Computed values

crystal	symmetry	method	E_form [eV per atom]
CuGa2	No. 225	PET-OMat-S (machine-learned potential)	-0.09